First-principles data

HSE06 on r2SCAN geometries run on InGaZnO4 in the amorphous phase, Zn atom (neighbours O at 1.86, 1.88 and 1.98 Å; nearest metal Zn at 2.89 Å; 2.18 Å from the defect) at an O vacancy (charge +1; the missing O was bonded to 2 In, 1 Ga and 1 Zn; nearest metals Zn at 2.2 Å, In at 2.2 Å, In at 2.4 Å, Ga at 2.8 Å and Zn at 3.2 Å) (remark: not checked against measurements; a learned potential made the glass; it may ionize in a larger cell; the isotropic part lacks core polarization; this form is never the stable one in HSE06) finished: isotropic part of the ⁶⁷Zn hyperfine interaction = 37.2 MHz, ⁶⁷Zn hyperfine coupling A_xx (smallest-magnitude principal value) = 33.1 MHz, ⁶⁷Zn hyperfine tensor eigenvalue of second-largest magnitude = 35.5 MHz, largest-magnitude principal value of the ⁶⁷Zn hyperfine tensor = 43.0 MHz
PBE0-D3(BJ)//ωB97X-D3(BJ) run on electron-impact ion-pair formation from gas-phase MoH2F4 giving rearranged MoHF4⁺ and H⁻ (remark: not checked against measurements; lacks the spin-orbit correction) finished: thermodynamic energy threshold E_thr at 0 K = 10.21 eV
PBEsol (partly with r2SCAN force constants) + T-matrix and Boltzmann transport run on diamond cubic Si (Fd-3m), N on Si's site, charge -1, N relaxed off the site, no free-carrier scattering (remark: the same calculation in r2SCAN missed its lab check on dopants that give free carriers; from a small supercell, whose images affect the defect strongly; sensitive to a small gap between the defect's levels) finished: defect concentration for a 10% reduction in lattice thermal conductivity at 300 K = 2.8e+18 cm^-3, defect concentration for a 50% reduction in lattice thermal conductivity at 300 K = 5.4e+19 cm^-3
RPBE//rev-vdW-DF2 run on OH* adlayer on C49-TiSi2(021) (Si termination, a < c < b), A = 1.36 nm² (remark: not checked against measurements; the surface itself rearranges; may be far too high, as forms that rebuild the surface were set aside) finished: average formation energy per adsorbed species at 13.3 per square nanometre, relative to H2O and H2 in the gas phase = -0.66 eV
optB88-vdW//r2SCAN+rVV10 run on clean W(110), reaction MoCl5 → MoCl4* + Cl* at a full inhibitor layer of hexafluoroacetylacetone (enol) (bound by Hhfac → C5HO2F6* + ½ H2; 2.0 per nm²), less one molecule per cell,, supercell area of 1.48 nm² (remark: not checked against measurements; from a constrained structure, not a true saddle) finished: ΔE‡ relative to the separated reactants = -5.57 eV, inhibitor-induced shift in transition-state energy (inhibited minus uninhibited surface, each at its best site) = 0.42 eV
r2SCAN with HSE06 band edges run on monoclinic ZrO2, rhenium substituting for zirconium (Re_Zr) (remark: spin-orbit coupling matters here, and is left out; less sure for a partly filled d or f shell; the host's gap may be too narrow) finished: ε(+2/+3) − E_v = 1.49 eV, E_c − ε(+2/+3) = 3.71 eV, ε(+1/+2) − E_v = 2.00 eV, E_c − ε(+1/+2) = 3.20 eV, ε(0/+1) − E_v = 3.05 eV, E_c − ε(0/+1) = 2.16 eV
r2SCAN with HSE06 band edges run on C (Fd-3m), aluminum at a substitutional site (Al_C) (remark: the host's gap may be too narrow; this method missed its lab check) finished: ε(0/+1) − E_v = 0.45 eV, E_c − ε(0/+1) = 4.85 eV, ε(-1/0) − E_v = 1.23 eV, E_c − ε(-1/0) = 4.06 eV
a collision-limit estimate on CCSD(T)//PBE0-D3(BJ) run on gas-phase reaction GeCl2(NH2Me) → GeCl2 + MeNH2 (remark: not checked against measurements) finished: log10 of the upper limit to the high-pressure-limit rate constant (s⁻¹) at 200 °C = 6.7, log10 of the upper limit to the high-pressure-limit rate constant (s⁻¹) at 300 °C = 8.6, log10 of the upper limit to the high-pressure-limit rate constant (s⁻¹) at 400 °C = 10.0
PBE0-D3(BJ)//ωB97X-D3(BJ) run on gaseous SnH2(OH), name: dihydrido(hydroxo)tin (remark: not checked against measurements) finished: VIE = 8.39 eV, adiabatic ionization energy = 7.49 eV, EA (vertical) = 1.33 eV, adiabatic electron affinity E_ea = 2.00 eV, vertical photodetachment energy of the anion = 2.59 eV
r2SCAN meta-GGA run on amorphous 4:2:3 indium-gallium-zinc oxide, Zn atom (bonded to 4 O; 3.28 Å from the defect) at an O vacancy holding two H (charge +2; as one H on metal and a hydroxyl; the missing O was bonded to 4 In; nearest metals In at 2.1 Å, In at 2.3 Å, In at 2.6 Å, In at 2.6 Å and In at 3.3 Å) (remark: such values missed their lab check; a learned potential made the glass) finished: C_Q (e²qQ/h) of ⁶⁷Zn = -19.1 MHz, asymmetry parameter η of the electric field gradient tensor = 0.74
PBE0-D3(BJ)//ωB97X-D3(BJ) run on dissociative electron capture by gaseous RuCl3 to give RuCl2 + Cl⁻ (remark: not checked against measurements) finished: thermodynamic energy threshold E_thr at 0 K = -1.08 eV
r2SCAN + T-matrix and Boltzmann transport run on alpha-Al2O3, phosphorus substituting for aluminum (P_Al), with 1 × 10²⁰ cm⁻³ of charge-neutral defects (remark: this method missed its lab check) finished: average rate of phonon scattering by defects at 2 THz = 0.56 ns⁻¹, average rate of phonon scattering by defects at 3 THz = 3.3 ns⁻¹, average rate of phonon scattering by defects at 4 THz = 14 ns⁻¹, average rate of phonon scattering by defects at 6 THz = 170 ns⁻¹, average rate of phonon scattering by defects at 8 THz = 160 ns⁻¹, average rate of phonon scattering by defects at 12 THz = 150 ns⁻¹
ωB97X-D3(BJ) run on gaseous TaCl4(dmp), name: tetrachloro(3-dimethylaminopropyl)tantalum finished: C-Ta-N bond angle = 75 degrees, min ∠Cl-Ta-Cl = 90 degrees, largest Cl–Ta–Cl bond angle = 173 degrees, Cl-Ta-N bond angle (min.) = 80 degrees, largest ∠Cl–Ta–N = 172 degrees
ωB97X-D3(BJ) run on the gas-phase abstraction Ru(CH2CHCHCH2)(PhEt) + OH → Ru(cyclo[C(CHCH3)CHCHCHCHCH])(CH2CHCHCH2) + H2O, PhEt: ethylbenzene finished: Ru Hirshfeld charge (first product) = 0.33 e, O–H internuclear separation for the new bond in the second-listed product = 0.96 Å, Mayer bond index for the O-H bond formed in the second product = 1.00, Hirshfeld charge on O in the second product = -0.33 e
transition-state theory with Eckart tunneling on CCSD(T)//ωB97X-D3(BJ) run on gas-phase reaction HCl + SiH(OSiH3)3 → H2 + SiCl(OSiH3)3, second reactant: a molecular model of a hydride; surface modeled: silica (remark: not checked against measurements) finished: log10(k_∞/cm³ molecule⁻¹ s⁻¹) at 100 °C = -33.8, log10(k_∞/cm³ molecule⁻¹ s⁻¹) at 200 °C = -29.5, log10(k_∞/cm³ molecule⁻¹ s⁻¹) at 300 °C = -26.6, log10(k_∞/cm³ molecule⁻¹ s⁻¹) at 400 °C = -24.5
ωB97M-V//ωB97X-D3(BJ) run on dissociation of TiO(OH)⁺ into TiO and OH⁺ in the gas phase (remark: not checked against measurements) finished: D(0 K) = 10.43 eV
r2SCAN-D4/SMD//B3LYP-D4 with 12 explicit outer waters run on complexation reaction [TaO(OH)3(H2O)2] + NH2OH ⇌ [Ta(NH2O)(OH)4(H2O)] + H2O in aqueous medium, ligand, in any protonation state: hydroxylamine (remark: not checked against measurements, and ωB97M-V/SMD's mean absolute error on binding constants is 1.8 log units) finished: log_10 K (25 °C) = 5.4
PBE0-D3(BJ)//ωB97X-D3(BJ) run on the gas-phase dissociative electron attachment e⁻ + GeCl(OH) → GeCl + OH⁻ (remark: not checked against measurements) finished: thermodynamic energy threshold E_thr at 0 K = 2.75 eV
ωB97M-V/SMD//B3LYP-D4 run on aqueous Si–N bond cleavage in Si(NHSiH3)2F-NHSiH3 (Si3N4 cluster model) by H2O with the assistance of H3PO4, associative pathway, 3 additional explicit waters, etchant concentration 1 mol/L (remark: this method missed its lab check) finished: E_elec(RC) rel. to isolated reactants = -36.6 kJ mol⁻¹, electronic energy of adduct IM1 with respect to the separated reactants = -40.9 kJ mol⁻¹, TS2 electronic energy (2 × H transfer, vs. free reactants) = -27.4 kJ mol⁻¹, electronic energy ΔE of intermediate 2 (adduct) referenced to the free reactants = -75.7 kJ mol⁻¹, electronic energy of TS3 (H transfer) relative to the separated reactants = -39.7 kJ mol⁻¹, E_el(INT3, adduct) − E_el(separated reactants) = -71.7 kJ mol⁻¹
PBEsol ΔSCF on r2SCAN+rVV10 geometries run on amorphous Si3N4 with NH2 and NH surface densities of 4.3 and 4.3 nm⁻², respectively, O atom (in C4H8O; bonded to C, and to Si of the surface) of reacted butanal (inserted into a surface Si-N bond), surface coverage 0.86 nm⁻² (remark: not checked against measurements; one small patch, and a learned potential made the glass; the surface is metastable, as it has a lower form; other products may be lower) finished: core-level O 1s binding-energy shift (relative to O bonded to C in gaseous butanal) = -2.89 eV
r2SCAN+rVV10 run on Nb adatom on free-standing O-doped 1H-MoS2 monolayer (one upper-face S replaced by O), adsorbed from above finished: q_Bader(Nb) = 1.38 e, site-projected moment of Nb (Hirshfeld scheme) = 1.50 Bohr magnetons, total magnetic moment = 3 Bohr magnetons, shortest Nb-O distance = 1.87 Å, shortest Nb-S distance = 2.46 Å, shortest Nb-Mo distance = 2.58 Å
r2SCAN+rVV10 run on initially bare bixbyite In2O3(111), after adsorbing 5.1 HBr per nm², reaction HBr(g) → HBr(surface, split or whole), 1.78 nm² cell (remark: not checked against measurements; a rebuilt layer, which a real surface needn't reach) finished: average reaction energy from zero to this coverage = -2.01 eV, average reaction energy from 3.4 per nm² to this coverage = -1.41 eV
LAK on r2SCAN geometries run on Ga2O3 in the amorphous phase, O atom (bonded to 3 Ga; 3.53 Å from the defect) at an O vacancy holding two H (charge 0; as two H on metals; the missing O was bonded to 3 Ga; nearest metals Ga at 1.8 Å, Ga at 1.8 Å, Ga at 2.5 Å, Ga at 3.1 Å and Ga at 3.5 Å) (remark: such values missed their lab check; a learned potential made the glass) finished: ¹⁷O quadrupole coupling constant (C_Q) = 5.60 MHz
RPBE ΔSCF on r2SCAN+rVV10 geometries run on clean Rh(111), Hf atom (in Cl3Hf; bonded to 3 Cl, and to 3 Rh of the surface) of the adsorbed product of the step HfCl4 → HfCl3* + Cl*, surface coverage 1.01 nm⁻² (remark: not checked against measurements; the product may have lower forms; less sure for a transition metal in a compound) finished: Hf 4f7/2 chemical shift from hafnium bonded to 4 Cl in the free HfCl4 molecule, vacuum-referenced by adding the adsorbate-free surface's work function = -3.50 eV
r2SCAN+rVV10 run on monoclinic HfO2 (P21/c) alloyed with Gd and Nb at 3.12% and 3.12% of the metal sites, respectively, stress-free, Hf30GdNbO64 SQS supercell, one configuration finished: mean Born effective charge on Gd atoms = 3.99 e, mean Born effective charge on Hf atoms = 5.16 e, mean Born effective charge on Nb atoms = 6.13 e, mean Born effective charge on O atoms = -2.57 e
B2GP-PLYP-D3(BJ)//ωB97X-D3(BJ) run on gaseous PGMEA, name: 1-methoxy-2-propyl acetate (remark: not checked against measurements; not a one-electron transition, so may not be a spectrum's first strong band; the ion is at best metastable) finished: anion vertical detachment energy (anion consists of loosely bound fragments) = 4.13 eV
binary-encounter-Bethe (BEB) theory on Hartree-Fock orbitals with an ωB97M-V threshold run on gaseous HC3N, name: cyanoacetylene (remark: not checked against measurements) finished: total ionisation cross section σ_ion for 12 eV electrons = 0.0793 Å², total ionisation cross section σ_ion for 15 eV electrons = 0.636 Å², total ionisation cross section σ_ion for 20 eV electrons = 2.01 Å², total ionisation cross section σ_ion for 30 eV electrons = 4.09 Å², total ionisation cross section σ_ion for 50 eV electrons = 6.01 Å², total ionisation cross section σ_ion for 70 eV electrons = 6.52 Å²
RPBE//r2SCAN+rVV10 run on initially bare anatase TiO2(101), after replacing 0.9 O per nm² by 2 F each, 1.16 nm² cell finished: E_vac(modified) − E_vac(unmodified), each relative to the potential deep in the slab = 0.37 eV
DFT (PBEsol) run on monoclinic (P21/c) HfO2 with La on 6.25% of the cation sites, Sc on 6.25% of the cation sites and compensating vacancies on 3.12% of the O sites, stress-free, one quasi-random Hf28La2Sc2O62 cell (remark: not checked against measurements) finished: smallest of the three pseudocubic lattice parameters = 5.139 Å, intermediate pseudo-cubic cell parameter = 5.191 Å, largest pseudocubic lattice parameter = 5.280 Å
scalar-relativistic PBE0 run on hydrogen–cesium neutral-atom pair in isolation, lowest-lying state found, classical elastic scattering, repulsive part of the interaction, vs. relative kinetic energy (remark: not checked against measurements) finished: MTCS at 100 eV = 1.40 Å², MTCS at 300 eV = 0.620 Å², MTCS at 1000 eV = 0.221 Å², MTCS at 3000 eV = 0.0715 Å²
r2SCAN+rVV10 run on TiN(111) + 1 ML O (next-layer N sites) + 1/3 ML H (on O), reaction O-H* + Hf(NMe2)4 → O-Hf(NMe2)3* + HNMe2 (Hf(NMe2)4 = tetrakis(dimethylamido)hafnium) at a full inhibitor layer of trimethoxy(propyl)silane (bound by Si(nPr)(OMe)3 + H* → SiC5H13O2* + CH4O; 1.8 per nm²), less one molecule per cell,, supercell area of 1.62 nm² (remark: not checked against measurements; other bonds change too) finished: reaction energy from the separated reactants to the separated products = -3.52 eV
DFT (PBEsol) run on LiTi3S6 (P-3m1), r2SCAN-relaxed structure (remark: without dispersion, so weakly bound layers or chains may lie too far apart) finished: ballistic conductance per unit area across the (0001) plane = 0.0535 ×10¹⁵ S/m², ballistic conductance per unit area across the (10-10) plane = 0.313 ×10¹⁵ S/m², ballistic conductance per unit area across the (11-20) plane = 0.316 ×10¹⁵ S/m², ballistic conductance per unit area across the (10-11) plane = 0.308 ×10¹⁵ S/m²